Simulation summary

formula, space group, case, theory, remark, result, expt.
AsBa₂NbO₆, P4/mmm, -, MACE-MPA-0 (machine-learned potential), -, ΔEf -2.51 eV per atom, -
CdS, F4̄3m, using the CdSe cell parameters, RPBE, -, arithmetic mean of the Voigt and Reuss shear moduli 15.68 GPa; modulus of elasticity (Hill average) 37.53 GPa; elastic constant C44 19.47 GPa; shear sound speed (polycrystalline) 2.035 km s⁻¹; Debye temperature (elastic) 211.3 K, "unstrained CdS (P63mc): Young's modulus = 45 GPa, transverse speed of sound = 1.8 km/s (300 K), Debye temperature = 219 K; unstrained CdS (hexagonal, P63mc): shear modulus = 15 GPa (293 K, polycrystal average from single-crystal data)"
FeSb, P6₃/mmc, spins antiparallel between neighbouring (0001) planes, PBE, -, length of lattice vector a 3.963 Å; cell length c 5.027 Å; mass density 8.626 g/cm3; average nearest-neighbor distance 2.562 Å, "FeSb (NiAs type, P63/mmc): a = 4.06, c = 5.13 Å; FeSb (hexagonal, P63/mmc): density = 8.05 g/cm³ (X-ray diffraction)"
Au, -, -, PBEsol, -, elastic constant C44 37.34 GPa; ν (Hill average) 0.430; polycrystalline P-wave velocity 3.302 km s⁻¹; shear sound speed (polycrystalline) 1.154 km s⁻¹; Debye temperature (elastic) 151.0 K, "C44 = 42 GPa (fcc), Poisson's ratio = 0.42 (fcc, as drawn), longitudinal speed of sound = 3240 m/s, or 3.24 km/s (293 K, hard drawn), transverse speed of sound = 1200 m/s (293 K, hard drawn), Debye temperature = 165 K (fcc)"
Ga₆LuN₈Sc, C2/m, -, PET-OMat-S (machine-learned potential), -, ΔEf -0.47 eV per atom, -
SrAl2B2O7, R32, -, r²SCAN+rVV10, -, conduction-band effective mass 0.53 m₀, -
Cd₃PSb, Cmme, -, LDA, -, density of states within about 0.2 eV of the Fermi energy 0.292 states/eV per atom, -
PtTe₂, -, "freestanding sheet, +1.5% uniaxial strain along the shortest lattice vector", r2SCAN, -, valence band maximum below the vacuum level 4.89 eV, -
GaIn₃O₆, R3, -, LDA, -, volume per atom 11.6 Å³ per atom, -
CoGeNiSi, Pm, -, PBEsol, -, density of states within about 0.2 eV of the Fermi energy 0.357 states/eV per atom, -
S₈Sn₃Ti, Pm, -, PBE+D3(BJ), doubtful, density of states within about 0.4 eV of the Fermi energy 0.124 states/eV per atom, -
CNb₂, P3̄m1, +0.5% equibiaxial strain in (0001), PBE, -, softest optical mode frequency at q = 0 (negative if unstable) 145.3 cm⁻¹, -
TaTi2IrO8, Pmmm, -, PET-OMat-S (machine-learned potential), without LO-TO splitting, maximum zone-center phonon frequency (no LO-TO splitting) 754 cm⁻¹, -
MgO₆Zn₅, P3m1, "uniaxial strain ∥ [11̄00]: +3%, transverse dimensions constant", PBEsol, -, computed min. direct gap 0.861 eV, -
alpha-Ga₄GeO₈, C2/m, shear strain of +2.25% between the [010] and [001] directions, r2SCAN, -, directionally averaged hole effective mass (harmonic mean) 3.175 m₀; E_strain 1.592 meV atom⁻¹; τ 2.056 GPa, -
Pb8S7Se, Fmm2, -, rev-vdW-DF2, -, ΔEf -0.61 eV per atom, -
Co2PdNi, R-3m, -1% biaxial strain in the (0001) plane, PBEsol, -, density of states within about 0.2 eV of the Fermi energy 1.167 states/eV per atom; DOS spin polarization near EF -63.19 %; maximum spin magnetic moment on a single atom 1.738 μ_B; E_strain 3.438 meV atom⁻¹; average in-plane stress (tensile positive) -4.951 GPa, -
O₆Pb₂TiZr, P4mm, -, PBEsol, -, volume per atom 13.4 Å³ per atom, -
AlIn₅P₆, P4̄m2, "uniaxial strain ∥ [001]: +2.4%, transverse dimensions constant", PBE, -, conduction-band effective mass 0.06 m₀, -
Hf₃N₈W₅, Pmm2, -, r²SCAN+SOC, -, density of states within about 0.4 eV of the Fermi energy 0.247 states/eV per atom, -
hcp Ta, -, -, LDA, -, density of states within about 0.2 eV of the Fermi energy 1.239 states/eV per atom, -
Al2S2Se, P-3m1, -, PBE+D3(BJ), -, mass density 2.971 g/cm3; average nearest-neighbor distance 2.271 Å; length of lattice vector a 3.649 Å; cell length c 9.551 Å; average distance from the Al site to its 4 nearest neighbors 2.302 Å, -
AgAl₂Cu₄Ni, R3m, "ε_[112̄0] = -1.6%, uniaxial", PBE, -, "density of states within about 0.2 eV of the Fermi energy 0.314 states/eV per atom; E_strain 0.227 meV atom⁻¹; uniaxial stress (+ tensile, − compressive) -0.271 GPa", -
Br₂CaH₁₂O₆, P321, -, PBEsol, -, conduction-band effective mass 0.40 m₀, -